Calculated properties

orthorhombic ordered SnSe0.5S0.5 [Pmn2_1] by r2SCAN+rVV10 => calculated Kane energy EP of the lowest direct interband transition 2.39 eV
monoclinic K3Cu3Ta2S8 [C2/c] by r2SCAN+rVV10 => calculated Kane energy EP of the lowest direct interband transition 0.00 eV
orthorhombic CdSnSBr2 [Cmcm] by r2SCAN+rVV10 => calculated Kane energy EP of the lowest direct interband transition 0.21 eV
sulvanite Cu3VS4 by r2SCAN+rVV10 => calculated Kane energy EP of the lowest direct interband transition 0.00 eV